DFT results

OH/H-terminated AlN(10-10) (one OH on each surface Al, one H on each surface N), band of the Al-O stretch of OH bonded to Al (mixed with the bend of OH bonded to Al; 3 modes per cell) at the reacting site before the step O-H* + SiMe3(NMe2) → O-SiMe3* + HNMe2, 0.9 nm² supercell by r2SCAN+rVV10 => mean length of the stretching bonds 1.735 Å, Cartesian force constant between the bond's two atoms (along the bond) 19.3 eV/Å², share of the named motion in the band 70 %
amorphous 2:1:3 indium-gallium-zinc oxide, O atom (bonded to 1 In, 1 Ga and 1 Zn; 3.70 Å from the defect) at interstitial H (charge -1; as a hydroxyl; nearest metals Zn at 2.5 Å, Zn at 2.6 Å, In at 2.8 Å, Ga at 3.0 Å and In at 3.2 Å) by r²SCAN (remark: such values missed their lab check; a learned potential made the glass; it may ionize in a larger cell; metals trap two of the electrons, and in HSE06 such forms are almost never as stable as charge +1; includes a lasting rearrangement of the glass) => quadrupole coupling C_Q of ¹⁷O 4.87 MHz, field-gradient asymmetry η 0.16